Calculated properties

TiFeNi2 in P4/mmm by r²SCAN -> interband ε_2 averaged over 800–2500 nm 31
C12H8Cl3NO2S in P-1 by r2SCAN+rVV10 -> B/G 2.63, speed of longitudinal sound waves 3.11 km/s, v_t 1.56 km/s, average elastic wave velocity v_m 1.75 km/s, θ_D 227 K, lower limit of lattice thermal conductivity 0.66 W/m·K
MgCu2Zn in P4/mmm by r²SCAN -> R(450 nm) 65 %, R(550 nm) 43 %, R(633 nm) 71 %, R(650 nm) 76 %
CuAuF4 in P-1 by r²SCAN -> stiffness coefficient c11 47.0 GPa, stiffness coefficient c12 15.2 GPa, stiffness coefficient c13 35.8 GPa, stiffness coefficient c22 51.5 GPa, stiffness coefficient c23 41.0 GPa, stiffness coefficient c33 150 GPa